Simulation summary

When SnInRh4Ba2 [P-3m1] is calculated with DFT-r2SCAN, the modulus of rigidity is 26.0 GPa, the elastic modulus is 69.4 GPa, the Poisson's ratio ν is 0.34, the density is 7.46 g/cm³, the modulus of hydrostatic compression is 64.1 GPa and the universal anisotropy index A^U is 3.5.
We ran r²SCAN+U+rVV10 shifted to the HSE06 gap on CrMg3Br8 [C2/m] and found that its principal refractive index at 589 nm (axis inclined 24° to c) is 1.83, its n(589 nm) at 15° from the b axis is 1.86 and its refractive index at 589 nm in a direction 17° from the a axis is 1.89.
We ran r²SCAN+rVV10 on Ce2LaTl3Se6 [C2/m] and found that its electron density-of-states effective mass is 17 m_e, its electron effective density of states (Nc) at room temperature is 1.7e+21 cm⁻³, its ΔE to next CB (same spin) is 0.00 eV, its density of states effective mass of holes is 32 m_e, its effective density of states in the valence band at room temperature is 4.5e+21 cm⁻³ and its ΔE to next VB (same spin) is 0.63 eV.
When Al3Ag4 [C2/m] is calculated with DFT-r2SCAN, the unscreened free-carrier plasma energy ħω_p is 6.52 eV, the lowest unscreened intraband plasma energy over electric-field directions is 5.94 eV, the lowest-energy plasmon is 9.60 eV, the Q_LSP (−ε′/ε″) at 633 nm is 0.96, the fraction of incident sunlight absorbed by an opaque specimen is 24 % and the fraction of daylight transmitted by a 10-nm-thick film is 20 %.
We ran DFT-r2SCAN on AuRhSc [P63/mmc] and found that its unscreened free-carrier plasma energy ħω_p is 4.68 eV, its lowest unscreened intraband plasma energy over electric-field directions is 4.40 eV, its lowest-energy plasmon is 7.58 eV, its fraction of incident sunlight absorbed by an opaque specimen is 42 %, its fraction of daylight transmitted by a 10-nm-thick film is 18 % and its spectral width of the indefinite-permittivity range is 0.23 eV.
We ran GW (G0W0@r²SCAN) on CdAsP [I212121] and found that its theoretical minimum direct band gap is 1.77 eV, its Z(VBM) is 0.77, its CBM quasiparticle weight Z is 0.79, its theoretical E_gap with SO coupling is 1.17 eV and its theoretical minimum direct band gap with spin-orbit coupling is 1.77 eV.
We ran DFT-r2SCAN on ZnCo2Ti2 [P4/mbm] and found that its enthalpy of formation is -0.22 eV per atom.
When Ga16Co3Sm4 [P4/mmm] is calculated with DFT-r2SCAN, the unscreened free-carrier plasma energy ħω_p is 2.74 eV, the lowest unscreened intraband plasma energy over electric-field directions is 1.54 eV, the lowest-energy plasmon is 14.70 eV, the fraction of incident sunlight absorbed by an opaque specimen is 41 %, the fraction of daylight transmitted by a 10-nm-thick film is 15 % and the spectral width of the indefinite-permittivity range is 0.00 eV.
We ran DFT-r2SCAN on TaZr2TlO8 [Cmmm] and found that its nearest-neighbour bond length d(Ta–O) is 1.98 Å, its nearest-neighbour bond length d(Zr–O) is 2.09 Å and its nearest-neighbour bond length d(Tl–O) is 2.14 Å.
When Zn2PtMn [I4/mmm] is calculated with DFT-r2SCAN, the imaginary part of the interband dielectric function at 3 eV is 13 and the imaginary part of the interband dielectric function at 5 eV is 7.8.
When IrMg2Li [Fm-3m] is calculated with DFT-r2SCAN, the nearest-neighbour bond length d(Li–Mg) is 2.73 Å and the nearest-neighbour bond length d(Mg–Ir) is 2.73 Å.
We ran DFT-r2SCAN on RuNbBaAs2 [I-4m2] and found that its enthalpy of formation is -0.82 eV per atom.
When AgPt3Ba2Sb4 [P-4m2] is calculated with r²SCAN+rVV10, the average atomic basin volume of barium from Bader analysis is 25.5 Å3, the average atomic basin volume of platinum from Bader analysis is 25.6 Å3, the average atomic basin volume of silver from Bader analysis is 20.6 Å3 and the average atomic basin volume of antimony from Bader analysis is 24.1 Å3.
We ran DFT-r2SCAN on Ni7Ce2P4 [Pmn21] and found that its number of electrons in occupied 3p states per P atom is 3.7 and its EF-referenced center of mass of the occupied P 3p partial DOS is -4.86 eV.
We ran DFT-r2SCAN on CuNiCa2N [P4/mmm] and found that its ε1 at 633 nm is 2.2 and its imaginary part of the dielectric function at 633 nm is 12.
We ran DFT-r2SCAN on stannite SnZnCu2Se4 and found that its bulk/shear modulus ratio is 2.41, its P-wave velocity VP is 4.21 km s⁻¹, its shear wave velocity is 2.17 km s⁻¹, its average elastic wave velocity vm is 2.43 km s⁻¹, its θD is 255 K and its κ_min is 0.59 W/mK.
We ran DFT-HSE06 on TlBaUS4 [I4mm] and found that its theoretical minimum direct band gap is 2.16 eV.
When C24H16Cu4N30 [P-1] is calculated with r²SCAN+rVV10, the bulk/shear modulus ratio is 2.56, the P-wave velocity VP is 3.33 km s⁻¹, the shear wave velocity is 1.69 km s⁻¹, the average elastic wave velocity vm is 1.89 km s⁻¹, the θD is 255 K and the κ_min is 0.77 W/mK.
When Ni3Fe4 [P6/mmm] is calculated with DFT-r2SCAN, the optical reflectivity R at 450 nm is 64 %, the optical reflectivity R at 550 nm is 58 %, the optical reflectivity R at 633 nm is 61 % and the optical reflectivity R at 650 nm is 62 %.
We ran r²SCAN+rVV10 shifted to the HSE06 gap on Hg2CsBr5 [P21/m] and found that its zero-frequency electronic refractive index is 2.00, its optical dielectric constant is 4.02, its RI at 589 nm is 2.09, its long-wavelength Δn is 0.287, its Δn at 589 nm is 0.337 and its reciprocal dispersive power is 14.
We ran DFT-r2SCAN on RuMg2B6 [Pbam] and found that its electronic density of states at the Fermi level N(EF) is 0.24 per eV per atom.
We ran DFT-r2SCAN on Co3Ti2Ge2 [R3m] and found that its Ti 3d PDOS at EF (states/eV/Ti atom) is 0.48, its Co 3d PDOS at EF (states/eV/Co atom) is 0.65, its Ge 4s PDOS at EF (states/eV/Ge atom) is 0.013 and its Ge 4p PDOS at EF (states/eV/Ge atom) is 0.29.
When AlSiCN [P3m1] is calculated with r²SCAN shifted to the HSE06 gap, the ordinary refractive index at 589 nm is 2.31 and the refractive index for 589 nm light polarised parallel to the c-axis is 2.32.
When Cu3K2Ge5O14 [P-1] is calculated with r²SCAN+U, the mean net atomic charge of K from Bader analysis is 0.89 e, the mean net atomic charge of Cu from Bader analysis is 1.24 e, the mean net atomic charge of Ge from Bader analysis is 2.48 e and the mean net atomic charge of O from Bader analysis is -1.28 e.
When Cr3Li3SiO8 [R-3m] is calculated with r²SCAN+U, the theoretical energy gap is 3.45 eV.
We ran DFT-r2SCAN on Ir2In2B [Immm] and found that its unscreened free-carrier plasma energy ħω_p is 5.70 eV, its lowest unscreened intraband plasma energy over electric-field directions is 4.23 eV, its lowest-energy plasmon is 16.27 eV, its Q_LSP (−ε′/ε″) at 633 nm is 0.16, its fraction of incident sunlight absorbed by an opaque specimen is 43 % and its fraction of daylight transmitted by a 10-nm-thick film is 48 %.
We ran DFT-r2SCAN on V3SiC2 [P63/mmc] and found that its average imaginary part of the interband relative permittivity (800–2500 nm) is 37.
We ran r²SCAN+U shifted to the HSE06 gap on GaMnO3 [Cmcm] and found that its n (E ∥ a, λ = 589 nm) is 2.29, its refractive index for 589 nm light polarised parallel to the b-axis is 2.01 and its refractive index for 589 nm light polarised parallel to the c-axis is 2.04.
We ran DFT-r2SCAN on VCaNaO4 [Cmcm] and found that its me* along a is 1.6 m_e, its electron m* (∥ b) is 2.6 m_e and its electron effective mass along c is 6.8 m_e.
When BaYCuO3 [Cmcm] is calculated with DFT-r2SCAN, the V/N is 17.0 Å³ per atom.
We ran DFT-r2SCAN on Zn2Pd2La3Si4 [Immm] and found that its worst-axis resistivity scaling figure of merit ρ0 × λ is 30.6 ×10⁻¹⁶ Ω m².
When Ag2NaSbCl8 [P-1] is calculated with r²SCAN+rVV10, the normalized first moment of the occupied Cl 3p projected density of states about the VBM is -2.67 eV.